RbPF<sub>6</sub> (space group #148)
functional: SevenNet-l3i5 (machine-learned potential)
formation energy: -2.83 eV/atom